| Formula | Symmetry | System | Method | Remark | Result |
|---|---|---|---|---|---|
| amorphous gallium zinc oxide with an atomic Ga:Zn ratio of 1:1 | - | Zn atom (bonded to 4 O at 1.91 to 2.11 Å), defect-free, quenched sample 5 | HSE06 on r2SCAN geometries | such values missed their lab check; a learned potential made the glass | quadrupole coupling C_Q of ⁶⁷Zn 33.5 MHz |
| 2H-MoTe2 (P63/mmc) with a substitutional Br_Te density of 2.6×10²⁰ cm⁻³ (1% of the Te sublattice) | - | bulk layered crystal, periodic array of neutral dopants, at the undoped r2SCAN+rVV10 lattice, site symmetry m, no spin-orbit coupling | LAK on r2SCAN+rVV10 geometries | not checked against measurements; another form is close in energy, and other methods may prefer it; one dopant per cell can't show mixed charge states | number of free carriers per dopant in the host's bands 0.00 |
| magnesium oxide | Fm-3m | Ti atom occupying a Mg lattice site (TiMg), charge +1, spin 1/2, about D4h symmetry, nucleus: Ti with 6 O at 2.01 to 2.09 Å, part of the defect and with the most spin | PBEsol on HSE06 geometries | transition-metal guests' couplings missed their lab check; much of the isotropic part may be the PAW potential's error; the orbital term is left out, and may be large | isotropic ⁴⁷Ti hyperfine coupling a 34.9 MHz |
| ordered Hf0.5Zr0.5O2 | Pc | W atom occupying a Hf lattice site next to a La atom occupying a Zr lattice site (WHf–LaZr), polar orthorhombic phase, Hf and Zr in alternate (001) planes, charge -2, spin 3/2, about C1 symmetry, nucleus: Hf with 7 O at 2.04 to 2.25 Å, 3.41 Å from the atom with the most spin | r2SCAN on HSE06 geometries | hardly checked against measurements for such a metal; the isotropic part lacks core polarization | isotropic ¹⁷⁷Hf hyperfine coupling a 3.64 MHz; axial ¹⁷⁷Hf hyperfine coupling b (A∥ = a + 2b) 0.16 MHz |
| pristine rutile TiO2(110) | - | F atom (in C5HF6O2; bonded to C; one of 6 alike) of reacted hexafluoroacetylacetone (enol) (split into C5HF6O2 (on Ti) and H (on O)), coverage 0.87 per nm² | PBEsol ΔSCF on r2SCAN+rVV10 geometries | not checked against measurements; other products may be lower | core-level F 1s binding-energy shift (relative to F bonded to C in gaseous Hhfac, a mean over 6 such atoms) -0.88 eV |
| bare zinc-blende ZnS(110) | - | etch step NF3(g) → F (on 1 Zn) + NF2 (on 1 S) (NF3 breaking its N-F bond), 1.22 nm² cell | RPBE//r2SCAN+rVV10 | not checked against measurements | adsorption energy before reaction (negative if bound) 0.22 eV; reaction energy (from the separated reactants to the product) 0.30 eV |
| one P atom on free-standing pristine monolayer 1H-WS2 | - | - | HSE06-D3(BJ) on r2SCAN+rVV10 geometries | r2SCAN+rVV10 missed the one such barrier measured; the atom probably desorbs more easily than it passes; partly strain, at r2SCAN+rVV10's lattice constant | barrier to pass through the sheet from where it lands 3.43 eV |
| gaseous MnOF2 | - | name: difluorooxomanganese | binary-encounter-Bethe (BEB) theory on Hartree-Fock orbitals with an ωB97M-V threshold | not checked against measurements; its ionization threshold is unsure | electron-impact ionization rate coefficient (Maxwellian electrons, kT = 2 eV) 1.7e-17 m³/s |
| zincblende gallium arsenide | - | missing Ga atom next to a Te atom occupying an As lattice site (VGa–TeAs), charge -1, spin 1/2, about Cs symmetry, nucleus: As with 4 Ga at 2.45 to 2.47 Å, 4.05 Å from the atom with the most spin | r2SCAN on HSE06 geometries | sensitive to the k-mesh; the isotropic part lacks core polarization; in a test radical the isotropic part was over 25% off the all-electron value | isotropic ⁷⁵As hyperfine coupling a 20.7 MHz; axial ⁷⁵As hyperfine coupling b (A∥ = a + 2b) 15.0 MHz |
| AlCl3* dissociation to AlCl2* and Cl* on the Al/Ir-terminated IrAl(110) surface at a preadsorbed F coverage of 9.8 nm⁻² | - | 1.02 nm² cell | optB88-vdW//rev-vdW-DF2 | the same calculation in rev-vdW-DF2 missed its lab check on clean surfaces' barriers; the surface itself rearranges; the layer rearranges into a lower form than its reference; an adsorbed state may be short-lived; it may split as it lands; the layer has a lower arrangement that the search missed; counts from the reactant's rearranged layer; the search may have missed a lower arrangement of the layer; may include a further rebuilding of the surface | activation barrier from the adsorbed reactant 0.07 eV |
| clean wurtzite ZnO(10-10) surface | - | reaction Ti(OiPr)4 → Ti(OiPr)3* + OiPr* (dissociative adsorption), 1.34 nm² cell | r2SCAN+rVV10 | crowded by its periodic images | Bader charge of the reacting Zn atom at the transition state 1.30 e; Bader charge of the reacting Ti atom at the transition state 2.28 e |
| solid Ti(C15H39N4Si3)(NHtBu) (C15H39N4Si3 has SMILES C[Si](C)(C)[N-]CCN(CC[N-][Si](C)(C)C)CC[N-][Si](C)(C)C) | - | molecular crystal, space group Cc, 2 formula units per primitive cell, hypothetical packing copied from the Zr analogue, an ordered model of a disordered crystal | r2SCAN-D4//rev-vdW-DF2 | the same calculation in rev-vdW-DF2 missed its lab check on differences between like compounds; melting and decomposition are ignored; this method overstates metal-organics' vapor pressures, on average over tenfold | log10 of the vapor pressure in Pa (25 °C) -3.0; log10 of the vapor pressure in Pa (150 °C) 3.0; log10 of the vapor pressure in Pa (200 °C) 4.5; log10 of the vapor pressure in Pa (250 °C) 5.7; sublimation temperature at a vapor pressure of 1 Torr 399 K |
| amorphous Ga-Zn oxide (Ga:Zn = 1:2) | - | O atom (neighbours Zn at 1.89 Å (which has 4 O), Zn at 1.92 Å (4 O), Zn at 1.94 Å (3 O), Zn at 2.14 Å (4 O); 3.03 Å from the defect) at interstitial H (charge -1; as H on metal; nearest metals Zn at 1.6 Å, Zn at 2.0 Å, Zn at 2.7 Å, Zn at 2.9 Å and Zn at 3.0 Å) | DFT-r2SCAN | not checked against measurements; a learned potential made the glass; usually not the lowest form at this charge; includes a lasting rearrangement of the glass; without the cell's charged background, about 0.2 eV higher per unit of positive charge; with the core hole its sign may differ | initial-state O 1s binding-energy shift (relative to its element's mean in the defect-free film) -0.17 eV; initial-state O 1s binding-energy shift (relative to the same atom without the defect) 0.70 eV |
| decomposition of SiH(CH3)3* to Si(CH3)3* + H* over Mo(110) in the presence of coadsorbed cyclopentadienyl (Cp) at 2.3 nm⁻² | - | 1.75 nm² cell | harmonic transition-state theory on rev-vdW-DF2 | this method missed its lab check on clean surfaces' barriers; any barrier to entering the layer is left out; may be too fast, as any rise to the separated fragments isn't counted | log10 of the reaction probability per collision from the gas (300 °C, if the layer doesn't block it) -0.1 |
| amorphous indium zinc oxide with an atomic In:Zn ratio of 5:1 | - | In atom (bonded to 6 O at 2.16 to 2.24 Å), defect-free, quenched sample 7 | DFT-r2SCAN | such values missed their lab check, which had only other elements; a learned potential made the glass | quadrupole coupling C_Q of ¹¹⁵In -131 MHz; field-gradient asymmetry η 0.58 |
| amorphous phase of In-Ga-Zn-O with 1:2:1 cation stoichiometry | - | Ga atom (neighbours O at 1.84, 1.85 and 1.87 Å; nearest metal Zn at 2.69 Å; 1.87 Å from the defect) with the most spin in its sphere at an O vacancy holding one H (charge 0; as H on metal; the missing O was bonded to 2 Ga and 1 Zn; nearest metals Zn at 1.7 Å, Ga at 1.9 Å, Ga at 1.9 Å, Ga at 3.1 Å and Zn at 3.3 Å) | DFT-r2SCAN | a learned potential made the glass; it may ionize in a larger cell; this form is never the stable one in HSE06 | net s spin on the atom (in its PAW sphere) 0.106 electrons; net p spin on the atom (in its PAW sphere) 0.089 electrons; net d spin on the atom (in its PAW sphere) 0.007 electrons |